Simulation summary

compound & symmetry & system & functional & remark & result \\
\hline
a-InGaZnO4 & - & Ga atom (bonded to 5 O at 1.85 to 2.19 Å), defect-free, quenched sample 1 & r2SCAN & such values missed their lab check; a learned potential made the glass & ⁷¹Ga C_Q -8.8 MHz; EFG asymmetry parameter η 0.54 \\
bilayer of WSSe (S-W-Se from the bottom) on WSe2 in AbA AcA stacking & - & sites lettered from the bottom, anions in capitals, strained to a common lattice & rev-vdW-DF2 & not checked against measurements; sensitive to the choice of valence shells & energy relative to AbA BaB stacking 73.11 meV per unit cell; d_int (distance between the layers' facing atomic planes) 3.677 angstrom \\
rhombohedral GeTe & - & La_{Ge} defect & HSE06 & - & nearest-neighbour La–Te distance, charge state +1 3.15 angstrom; La off-site displacement, q = +1 0.35 angstrom \\
Cu2O(100) with 5.6 bridging OH per nm² (a model of copper's native oxide) & - & reaction Hf(NMe2)4 → Hf(NMe2)3* + NMe2* (Hf(NMe2)4 = tetrakis(dimethylamido)hafnium) at a full inhibitor layer of acetylacetone (enol) (bound by Hacac + OH* → C5H7O2* + H2O; 2.8 per nm²), 1.43 nm² cell & rev-vdW-DF2//r²SCAN+rVV10 & not checked against measurements; a higher saddle may lie on the way; an unconfirmed saddle & TS energy relative to separated reactants 2.78 eV; activation barrier from the adsorbed state 3.29 eV \\
orthorhombic Al6Re & Cmcm & Re_{i} defect, Re-Al dumbbell on Al's site, lowest such form found & RPBE + dilute-defect thermodynamics with r²SCAN vibrations & not checked against measurements & log₁₀ of the thermal-equilibrium defect concentration per lattice site at 400 °C at exact stoichiometry -18.3; log10 of the equilibrium defect concentration per lattice site at 400 °C with 0.2 at.% excess Al -24.3; log10 of the equilibrium defect concentration per lattice site at 400 °C with 0.2 at.% excess Re -10.2 \\
As dangling bond (backed by two Ga and one As) near the interface of Al2O3 on As-terminated GaAs(001) & - & 1.2 Å into the GaAs from interface 2, the lower As-terminated (001) face of GaAs against Al2O3 & HSE06 & one site in one model & net spin polarization N↑ − N↓ in charge state -1 0.00 μB; distance from the As atom to its nearest bonded neighbor, Ga, in the -1 charge state 2.481 angstrom; Q(As) from IAO analysis, charge state -1 -0.10 e \\
Mg substituting for Cu at the (211) twin boundary in θ-CuAl2 & - & one solute atom per 0.74 nm² & r2SCAN & not checked against measurements; a lower, rearranged form isn't counted & ΔW_sep per solute atom (Rice-Wang), solute at the most stable site of either fracture surface, negative for embrittlement -0.85 eV; change in the Griffith work of interfacial separation due to the solute (most stable site on either fracture surface) -0.18 J/m2; ΔE_seg,surf vs substitutional site in bulk CuAl2, most stable site on either fracture surface, negative if bound -1.56 eV \\
non-crystalline In–Ga–Zn oxide with [In]:[Ga]:[Zn] = 1:2:1 & - & O atom (neighbours Ga at 1.85 Å (which has 4 O), Ga at 1.99 Å (5 O), In at 2.24 Å (6 O), In at 2.47 Å (6 O); 2.54 Å from the defect) at an O vacancy (charge +2; the missing O was bonded to 1 In and 2 Ga; nearest metals Ga at 2.1 Å, In at 2.4 Å, Ga at 2.5 Å, Ga at 3.2 Å and Ga at 3.4 Å) & r2SCAN & not checked against measurements; a learned potential made the glass; without the cell's charged background, about 0.2 eV higher per unit of positive charge; with the core hole its sign may differ & initial-state ΔBE(O 1s) vs. the O mean in the defect-free film 0.67 eV; initial-state ΔBE(O 1s) vs. the same atom without the defect 0.71 eV \\
H interstitial near the interface of fully strained Al0.25Ga0.75N on GaN(0001) & - & 0.1 Å into the Al0.25Ga0.75N from interface 2, the N face, (000-1), of GaN against Al0.25Ga0.75N, bonded to 1 Ga + 1 N at charge +1, bonded to 1 Al + 2 Ga at charge -1 & HSE06 & one site in one model; a metastable level; this method missed its lab check & energy of the 0/-1 transition level relative to the valence-band edge of GaN 1.90 eV; (0/-1) charge transition level below the CBM of GaN 1.31 eV; energy of the 0/-1 transition level relative to the valence-band edge of Al0.25Ga0.75N 2.11 eV; (0/-1) charge transition level below the CBM of Al0.25Ga0.75N 1.60 eV \\
N2O on hydroxylated monoclinic HfO2(-111) with 2.3 terminal and 2.3 bridging OH per nm² & - & coverage 0.76 per nm², intact & RPBE-D3//r²SCAN+rVV10 & not checked against measurements & adsorption energy (negative if bound) -0.35 eV \\
CaF2 & Fm-3m & interstitial Ru & HSE06 & a lower state may be missing; this method missed its lab check on levels & emission FWHM at room temperature for electron capture in charge state +2 0.95 eV \\
gas-phase reaction Co(MeCp)(CO)2 → Co(MeCp)(CO) + CO & - & - & a collision-limit estimate on PBE0-D3(BJ) & not checked against measurements & upper bound on log10(k∞/s⁻¹) at 200 °C 3.5; upper bound on log10(k∞/s⁻¹) at 300 °C 6.1; upper bound on log10(k∞/s⁻¹) at 400 °C 8.0 \\
non-crystalline In–Ga–Zn oxide with [In]:[Ga]:[Zn] = 1:3:2 & - & O atom (neighbours Zn at 1.87 Å (which has 4 O), Zn at 1.97 Å (4 O), In at 2.03 Å (5 O); 3.18 Å from the defect) at an O vacancy (charge +2; the missing O was bonded to 2 In and 2 Zn; nearest metals In at 2.0 Å, In at 2.2 Å, Zn at 2.7 Å, Zn at 3.2 Å and Zn at 3.7 Å) & HSE06 ΔSCF on r²SCAN geometries & not checked against measurements; a learned potential made the glass; without the cell's charged background, about 0.2 eV higher per unit of positive charge & EB(O 1s) − ⟨EB(O 1s, defect-free film)⟩ -0.68 eV \\
H + Mg system (two neutral atoms in free space) & - & lowest electronic state found, classical scattering by the repulsive part of the potential, by centre-of-mass energy & scalar-relativistic MP2 & not checked against measurements & MTCS at 100 eV 0.563 Å²; MTCS at 300 eV 0.205 Å²; MTCS at 1000 eV 0.0579 Å² \\
H-terminated Ge(111) & - & reaction Si3H8(g) + H* → Si2H5* + SiH4(g) (exchange with a surface group; the molecule's Si atom gives one of its own H atoms to the leaving group, and takes the surface's) at a surface Ge atom, 1.25 nm² cell & ωB97M-V//r²SCAN+rVV10 & not checked against measurements & activation energy from the adsorbed state 1.67 eV; transition state energy with respect to the isolated reactants 1.27 eV; reverse barrier from the adsorbed products 2.07 eV; effective energy barrier including the desorption step (largest climb from any state to any later state) 1.67 eV \\
SiMe2Cl2 adsorbed on bare Si(100), with buckled dimers (p(2×2)) & - & coverage 0.85 per nm², intact & HSE06-D3//r²SCAN+rVV10 & the same calculation in r2SCAN+rVV10 missed its lab check; at best metastable, as a reacted form is lower in r2SCAN+rVV10 & adsorption energy (negative if bound) -0.76 eV \\